{"formula": "AuIrBa6", "sg": "C2", "xc": "r2SCAN meta-GGA", "bulk modulus K [GPa]": 10}
{"formula": "ErKO2", "sg": "R-3m", "xc": "r2SCAN meta-GGA", "bulk modulus K [GPa]": 95}